amorphous InGaZnO4, Ga atom (bonded to 4 O at 1.84 to 1.87 Å), defect-free, quenched sample 1 / r2SCAN (remark: such values missed their lab check; a learned potential made the glass) / nuclear quadrupole coupling constant C_Q of ⁷¹Ga -8.0 MHz / EFG asymmetry parameter η 0.64
amorphous-phase Ga2O3, Ga atom (bonded to 6 O at 1.88 to 2.04 Å), quenched sample no. 4, free of defects / r2SCAN (remark: such values missed their lab check; a learned potential made the glass) / nuclear quadrupole coupling constant C_Q of ⁷¹Ga -13.0 MHz / EFG asymmetry parameter η 0.05